Computed values

Q: What does GGA-PBEsol give for orthorhombic CsPbBr<sub>3</sub>?
A: The formation energy is -1.4 eV/atom.

Task: estimate the PET-OMAD-S (machine-learned potential) result for CaPbSn<sub>2</sub>Te<sub>4</sub> (Imma, No. 74) (Imma-ordered, unlike-pair fraction 62%).
Answer: formation energy -0.6 eV/atom